Computed values

compound	case	method	remark	electronic contribution to the mean static polarizability [Å^3]
gaseous AlO2	name: aluminium dioxide	ωB97M-V without VV10//ωB97X-D3(BJ)	not checked against measurements	5.45
gaseous Ir(acac)	name: (acetylacetonato)iridium	ωB97M-V without VV10//ωB97X-D3(BJ)	not checked against measurements	17.3
gaseous Co(OMe)	name: methoxocobalt	ωB97M-V without VV10//ωB97X-D3(BJ)	not checked against measurements; a ground state's spin is unsure; spin-contaminated	10.3
gaseous RuCpMe	name: (cyclopentadienyl)(methyl)ruthenium	ωB97M-V without VV10//ωB97X-D3(BJ)	not checked against measurements	15.0
gaseous Sn(SH)2	name: bis(sulfanyl)tin	ωB97M-V without VV10//ωB97X-D3(BJ)	not checked against measurements	13.4
gaseous Al(OEt)	name: ethoxoaluminium	ωB97M-V without VV10//ωB97X-D3(BJ)	not checked against measurements	10.4
gaseous Mo(NtBu)(NMe2)2	name: (tert-butylimido)bis(dimethylamido)molybdenum	ωB97M-V without VV10//ωB97X-D3(BJ)	not checked against measurements; a ground state's spin is unsure	27.8
gaseous RuOF4	name: tetrafluorooxoruthenium	ωB97M-V without VV10//ωB97X-D3(BJ)	not checked against measurements	6.73
gaseous CoCl2(PH3)	name: dichloro(phosphine)cobalt	ωB97M-V without VV10//ωB97X-D3(BJ)	not checked against measurements	12.5
gaseous SiMe2(CF3)	name: dimethyl(trifluoromethyl)silicon	ωB97M-V without VV10//ωB97X-D3(BJ)	not checked against measurements	10.6
gaseous SnMeBr3	name: tribromo(methyl)tin	ωB97M-V without VV10//ωB97X-D3(BJ)	not checked against measurements	17.5
gaseous TaMe2	name: dimethyltantalum	ωB97M-V without VV10//ωB97X-D3(BJ)	not checked against measurements	14.1